formula & space group & system & functional & result \\
\hline
NiP$_{2}$ (1 0 1) & #58 & spin polarisation off & r2SCAN & work function 5.28 eV \\
BaCo2MnO6 & R-3 & temperature: 300 & Boltzmann equation in r2SCAN+U & mean width of the phonons, as a share of their frequency, in r2SCAN+U at 300 K 0.6 %; share of the lattice thermal conductivity that is tunnelling between modes at 300 K by the Boltzmann equation in r2SCAN+U 0.94 % \\
Ti$_{2}$TlC MAX phase & - & spin-orbit: if heavy & Ziman's formula (on r2SCAN's electron-phonon coupling, with PBEsol's spin-orbit correction) & rise of the phonon-limited resistivity with temperature at 300 K in r2SCAN, with any correction for spin-orbit coupling 0.421 % per K \\
SrZn$_{2}$As$_{2}$ & #164 & temperature: 300 & derived from AMSET without the carriers' screening of phonons (r2SCAN's bands fitted to HSE06's, with spin-orbit coupling), and from the phonons' Boltzmann equation (r2SCAN) & peak figure of merit with electrons at 600 K for the lattice scaled from 300 K 0.4 \\